Calculated properties

With r2SCAN-D4/SMD//B3LYP-D4, we obtain for the aqueous cleavage of the As-O bond of As(OH)2-OAs(OH)2 (a cluster model of the native oxide of a III-V compound of As) by OH⁻ (3 further explicit waters, etchant at 1 mol/L, a second alternative to the lowest path found, dissociative path) (remark: this method missed its lab check; rough, as a constrained structure stands in for a saddle) a Gibbs energy barrier at 25 °C (largest rise from the reactants or any minimum reached first) of 54.3 kJ/mol.
With r2SCAN-D4/SMD//B3LYP-D4, we obtain for the aqueous oxidation of the Ge-Si bond of Ge(SiH3)(OH)2-SiH3 (a cluster model of SiGe) by peracetic acid with HF (3 further explicit waters, etchant at 1 mol/L, its parts already together, an alternative to the lowest path found, multistep oxidation) (remark: this method missed its lab check; ωB97M-V's barriers for Ge and SiGe are far above those from measured etch rates) a Gibbs energy barrier at 25 °C (largest rise from the reactants or any minimum reached first) of 64.1 kJ/mol.